Computed values

Q: What does rSCAN give for tetragonal Cu1 Ga2 Li1 Se4 (I4̄2m) (remark: doubtful: it includes the strain energy of another functional's geometry)?
A: The formation energy is -0.80 eV per atom.

Q: What does HSE06 give for a neutral La vacancy in LaSc3O6 (R3) (40-atom cell)?
A: The computed widest band gap in the vicinity of the Fermi level is 3.950 eV, the computed occupied-unoccupied gap is 1.790 eV, the total magnetic moment per cell is 3 Bohr magnetons and the maximum local spin moment is 0.761 Bohr magnetons.

Q: What does HSE06 give for the (001) monoclinic Br4 Cl2 Ru1 Tl2 surface (C2/m) (film thickness 5.8 Å) (remark: doubtful: this k-mesh is coarse for a metal)?
A: The E_vac − E_CBM is 5.52 eV.

Task: estimate the optPBE-vdW result for As substituting for S in Al2SSe2 (I41md) (1 in 6).
Answer: substitution energy E_sub 2.41 eV

Task: estimate the HSE06 result for Ni(Co) (site 2 of 2) in orthorhombic Co3 Ru1 Si8 (Fmmm) (substitution level 1/6).
Answer: mean density of states in a window of roughly ±0.4 eV centred on EF 0.298 states/eV per atom

Q: What does r2SCAN give for the (112̄0) hexagonal As1 Au1 Ca1 surface (P6₃mc) (film thickness 8.8 Å)?
A: The VBM depth below vacuum is 4.43 eV.

Q: What does PBEsol give for the (100) orthorhombic Pt1 S1 Sn1 surface (Pca2₁) (film thickness 15.3 Å)?
A: The E_vac − E_CBM is 4.66 eV.

Task: estimate the OFR2 result for neutral Va(Ga) (5-fold site) in triclinic Ga3 La1 Zn1 (P1̄) (30-atom supercell).
Answer: mean density of states in a window of roughly ±0.4 eV centred on EF 0.364 states/eV per atom

Q: What does vdW-DF2 give for Br(O) (next to 1 Cu) in orthorhombic dicalcium cuprate (Immm) (substitution level 1/15)?
A: The mean density of states in a window of roughly ±0.4 eV centred on EF is 0.186 states/eV per atom.

Task: estimate the PBEsol result for NaBi2NbO6 (P21/c).
Answer: formation energy -1.88 eV per atom

Task: estimate the r2SCAN result for N(O) (next to 2 Ti and 1 V) in orthorhombic O8 Ti2 V1 W1 (Cmmm) (substitution level 1/16) (remark: not the ground state).
Answer: unit-cell edge length a 6.520 angstrom, cell parameter along the b axis 6.603 angstrom, c lattice constant 5.958 angstrom, ⟨dNN⟩ (dopant site, 3-fold coordination) 1.893 angstrom and relative change in mean atomic volume 0.254 %

Q: What does PBEsol give for neutral Laᵢ in tetragonal La1 Mg1 Sb2 (P4/nmm) (64-atom supercell)?
A: The mean density of states in a window of roughly ±0.4 eV centred on EF is 0.478 states/eV per atom.